Computed values

[r²SCAN with spin–orbit coupling] Mg4Se3S [R3m], holes: Seebeck coefficient S at T = 900 K and doping concentration 1e+18 cm⁻³ = 739 μV/K, Seebeck coefficient S at T = 900 K and doping concentration 1e+19 cm⁻³ = 541 μV/K, Seebeck coefficient S at T = 900 K and doping concentration 1e+20 cm⁻³ = 348 μV/K, Seebeck coefficient S at T = 900 K and doping concentration 1e+21 cm⁻³ = 186 μV/K